Calculated properties

TaKSb2O6 (Pa-3) by r2SCAN with the gap of HSE06, with independent particles => film's extinction coefficient k at 193 nm 1.19, film's refractive index n at 193 nm 2.09
Ge3OF4 (P2_13) by r2SCAN+rVV10 with the gap of HSE06, with independent particles => film's extinction coefficient k at 193 nm 1.19, film's refractive index n at 193 nm 2.03
MnNiSn (Cmcm) by r2SCAN, with independent particles => film's extinction coefficient k at 193 nm 2.23, film's refractive index n at 193 nm 1.59, thickness for an optical density of 3 at 193 nm 48 nm
WTaB2 (Amm2) by r2SCAN, with independent particles => film's extinction coefficient k at 193 nm 2.33, film's refractive index n at 193 nm 2.20, thickness for an optical density of 3 at 193 nm 45 nm
Zn2CdTeIBr3 (P3m1) by r2SCAN, with independent particles => film's extinction coefficient k at 193 nm 1.34, film's refractive index n at 193 nm 2.05
In2PdRh (Fm-3m) by r2SCAN+rVV10, with independent particles => film's extinction coefficient k at 193 nm 2.05, film's refractive index n at 193 nm 2.14, thickness for an optical density of 3 at 193 nm 51 nm
Ti2CN (R-3m) by r2SCAN, with independent particles => film's extinction coefficient k at 193 nm 2.21, film's refractive index n at 193 nm 2.08
La7Mg2N8 (P-3m1) by r2SCAN, with independent particles => film's extinction coefficient k at 193 nm 1.36, film's refractive index n at 193 nm 2.27
SrMg2N2 (P63/mmc) by r2SCAN with the gap of HSE06, with independent particles => film's extinction coefficient k at 193 nm 1.36, film's refractive index n at 193 nm 2.22
ilmenite-type zinc metatitanate (R-3) by r2SCAN with the gap of HSE06, with independent particles => film's extinction coefficient k at 193 nm 1.26, film's refractive index n at 193 nm 2.16
Hg2Be3Se3 (Pmm2) by r2SCAN+rVV10, with independent particles => film's extinction coefficient k at 193 nm 1.58, film's refractive index n at 193 nm 2.98, thickness for an optical density of 3 at 193 nm 64 nm
Y2AsBr2 (P6_3/mmc) by r2SCAN, with independent particles => film's extinction coefficient k at 193 nm 1.38, film's refractive index n at 193 nm 2.10
NbTiAlO6 (P4_2nm) by r2SCAN with the gap of HSE06, with independent particles => film's extinction coefficient k at 193 nm 1.60, film's refractive index n at 193 nm 1.90
MgBaNaGeN3 (C2/m) by r2SCAN with the gap of HSE06, with independent particles => film's extinction coefficient k at 193 nm 1.34, film's refractive index n at 193 nm 2.49
In3Ga3TeSe5Cl6 (P-1) by r2SCAN with the gap of HSE06, with independent particles => film's extinction coefficient k at 193 nm 1.09, film's refractive index n at 193 nm 2.18
ReBa3N4H (I4/mcm) by r2SCAN with the gap of HSE06, with independent particles => film's extinction coefficient k at 193 nm 1.12, film's refractive index n at 193 nm 2.40